{"formula": "Sr3SbBr3", "sg": "Pm-3m, #221", "xc": "DFT-r2SCAN", "ΔEf [eV/atom]": -2.1}
{"formula": "Zr2SnSe5Te", "sg": "Cm, #8", "xc": "DFT-PBEsol", "remark": "doubtful: it includes the strain energy of another functional's geometry", "ΔEf [eV/atom]": -0.9}